DFT results

MgAl2GeO6 (R3), on the lattice of MgAl2SnO6 by DD-r2SCANH+SOC -> calculated band gap 7.29 eV